## amorphous In-Ga-O with In:Ga = 1:5, Ga atom (bonded to 5 O at 1.88 to 1.98 Å) (the lower in coupling of 2 such), non-defective cell, melt-quench realization 7
LAK on r²SCAN geometries results
remark: such values missed their lab check; a learned potential made the glass
quadrupole coupling C_Q of ⁷¹Ga: 15.3 MHz

## non-crystalline Ga₂O₃, Ga atom (bonded to 4 O at 1.85 to 1.87 Å), non-defective cell, melt-quench realization 8
LAK on r²SCAN geometries results
remark: such values missed their lab check; a learned potential made the glass
quadrupole coupling C_Q of ⁷¹Ga: 12.7 MHz

## amorphous oxide with a metal composition of In:Ga:Zn = 1:4:1, Ga atom (bonded to 4 O; 3.41 Å from the defect) at an O vacancy (charge 0; the missing O was bonded to 1 In and 2 Ga; nearest metals In at 1.2 Å, Ga at 1.6 Å, Ga at 3.2 Å, Ga at 3.3 Å and Ga at 3.4 Å)
HSE06 on r²SCAN geometries results
remark: such values missed their lab check; a learned potential made the glass; includes a lasting rearrangement of the glass
quadrupole coupling C_Q of ⁷¹Ga: -17.2 MHz

## amorphous In-Ga-O with In:Ga = 1:2, Ga atom (bonded to 6 O at 1.89 to 2.08 Å), non-defective cell, melt-quench realization 8
LAK on r²SCAN geometries results
remark: such values missed their lab check; a learned potential made the glass; the sign means little, as η is near 1
quadrupole coupling C_Q of ⁷¹Ga: 10.0 MHz

## amorphous Ga-Zn-O with Ga:Zn = 5:1, Ga atom (bonded to 5 O; 3.07 Å from the defect) at an O vacancy (charge 0; the missing O was bonded to 3 Ga; nearest metals Ga at 1.5 Å, Ga at 1.6 Å, Ga at 2.8 Å, Ga at 3.1 Å and Ga at 3.7 Å)
LAK on r²SCAN geometries results
remark: such values missed their lab check; a learned potential made the glass
quadrupole coupling C_Q of ⁷¹Ga: 12.4 MHz

## amorphous Ga-Zn-O with Ga:Zn = 1:5, Ga atom (bonded to 4 O; 3.96 Å from the defect) at interstitial H (charge +1; as a hydroxyl; nearest metals Zn at 2.5 Å, Zn at 2.5 Å, Zn at 2.6 Å, Zn at 2.8 Å and Zn at 2.9 Å)
r2SCAN meta-GGA results
remark: such values missed their lab check; a learned potential made the glass; includes a lasting rearrangement of the glass
quadrupole coupling C_Q of ⁷¹Ga: 18.4 MHz
field-gradient asymmetry η: 0.73